DFT-LDA predicts that BaSr3SeTe3 (space group Amm2) ((010) biaxial strain, ε = -2%) (remark: doubtful) has an average electron effective mass of 0.31 mₑ. r²SCAN+D3(BJ) predicts that AgH4WNS4 (space group I-4) has an average electron effective mass of 1.95 mₑ. GGA-PBEsol predicts that A-type La2O3 (+2.4% shear, axes [0001] and [1-100]) (remark: doubtful) has an average electron effective mass of 1.28 mₑ. GGA-PBEsol gives chalcopyrite-type ZnSiP2 ((110) biaxial strain, ε∥ = -2.4%, ε⊥ = 0) an average electron effective mass of 0.33 mₑ. In experiments on unstrained ZnSiP2 (I-42d), the electron mass is 0.4 m_e (single crystal). r²SCAN+D3(BJ) predicts that C7H3ClN2O2 (space group P-1) (+1.5% biaxial strain in the (001) plane) has an average electron effective mass of 8.98 mₑ. TASK gives RaAgSCl (space group P4/nmm) an average electron effective mass of 0.39 mₑ. HLE16 predicts that LiCuZnHfS4 (space group P222) (uniaxial strain ε = +1% along [010]) has an average electron effective mass of 0.76 mₑ. r²SCAN+rVV10 predicts that C10H10O2S2 (space group C2/c) ((010) biaxial strain, ε∥ = +1.5%, ε⊥ = 0) has an average electron effective mass of 2.38 mₑ. rev-vdW-DF2 gives WMoAs2Br2 (space group P3m1) (-2% biaxial strain in the (0001) plane) an average electron effective mass of 0.40 mₑ. r²SCAN+D3(BJ) gives Lu2S3 (space group R-3m) ((0001) biaxial strain, ε = -1%) an average electron effective mass of 0.56 mₑ. DFT-LDA gives C14H8Se2 (space group P21/c) an average electron effective mass of 2.24 mₑ. HSE12 gives C12H10Cl2HgN2O4 (space group P-1) (under an applied pressure of 0.5 GPa) an average electron effective mass of 4.13 mₑ. r²SCAN+D3(BJ) predicts that C2H5N3O3 (space group Cc) (under an applied pressure of 3 GPa) has an average electron effective mass of 2.27 mₑ. GGA-PBEsol predicts that Sr2SiGeH12 (space group R-3m) ((0001) biaxial strain, ε = +2.4%) has an average electron effective mass of 0.30 mₑ. rVV10 gives CS2 (space group R-3c) (under an applied pressure of 1 GPa) an average electron effective mass of 1.65 mₑ. LDA (VWN) gives LaNa3S3 (space group R-3) an average electron effective mass of 0.42 mₑ.